Calculated properties

formula & symmetry & system & functional & result \\
\hline
monoclinic Mg$_5$Pd$_6$Sn & P2/m, No. 10 & (001) face, film thickness 6.6 Å & HSE06 hybrid DFT & density of states N(E) averaged over approximately E$_F$ ± 0.2 eV 0.350 states/eV per atom \\
BaCuCrTe3 & P21/m & (010) surface, 6.3 Å film & r2SCAN+rVV10 & calculated E$_g$ 0.00 eV \\
monoclinic ZnN$_6$ & C2, No. 5 & - & PET-OMat-S (machine-learned potential) & G$_{Hill}$ 6.17 GPa; VRH Young's modulus 16.24 GPa; Voigt-Reuss-Hill Poisson ratio ν$_{VRH}$ 0.316 \\
Ti$_4$Ir$_3$ & - & (10-10)-oriented slab, approximately 13 Å thick, with Nb on the outermost Ti sites & DFT (PBEsol) & vacuum work function 3.92 eV \\
BaSiO3 & P212121 & S substituting for O (site 2 of 3), 1 in 24 & r2SCAN0+SOC & calculated maximum gap around the Fermi energy 6.656 eV; calculated gap between the highest occupied and lowest unoccupied levels 6.656 eV \\
1T-tantalum disulfide & - & O-for-S substitution (O$_{S}$), x_O = 12.5% & r2SCAN+D3(BJ) & density of states N(E) averaged over approximately E$_F$ ± 0.4 eV 0.449 states/eV per atom \\
cubic TiVWMn & F-43m, No. 216 & (110) face, film thickness 6.4 Å & r2SCAN meta-GGA & vacuum work function 4.70 eV \\
InGaAl2O6 & C2/c & - & DFT (PBEsol) & conduction-band effective mass 0.31 m₀ \\